DFT results

| crystal | symmetry | case | theory | remark | magnetization M [μ_B/atom] |
|---|---|---|---|---|---|
| CrTaO4 | Cmmm | -2% biaxial strain in the (001) plane | PBEsol+U | - | 0.50 |
| zircon-type thulium vanadate | - | - | PBE | - | 0.33 |
| SrBaRu2O6 | P4/mmm | - | r2SCAN | doubtful | 0.42 |
| HfMoSe2Te2 | P2/m | - | rVV10 | - | 0.09 |
| Cd2Mn3O8 | C2/m | on the lattice of Zn2Mn3O8 | WC | - | 0.69 |
| vanadium disulfide | - | atomically thin sheet, both in-plane lattice constants changed by -2.4% | PBEsol | doubtful | 0.00 |
| Li23Gd6C | No. 225 | - | PBE+U | - | 1.58 |
| TbRhSi3 | No. 107 | -0.75% equibiaxial strain in (001) | PBE | - | 1.16 |
| NbTaV2O8 | Pmmm | - | PBEsol | - | 0.28 |
| NiZnNI | No. 160 | - | LDA | - | 0.40 |
| T′-praseodymium cuprate | - | at p = 5 GPa | PBE | - | 0.50 |
| Li2IrO3 | C2/m | - | AM05 | - | 0.17 |
| BaMn2Bi2 | I4/mmm | on the lattice of BaMn2Sb2 | PBE | - | 1.43 |
| Ru3Co | Pmm2 | - | revTPSS | - | 0.15 |
| LiMnAsO4 | Pnma | +1% uniaxial strain along [001] | r2SCAN | not the ground state | 0.71 |
| Sr2RuNbO6 | No. 87 | -1.5% biaxial strain in (001), no Poisson relaxation | PBE | - | 0.10 |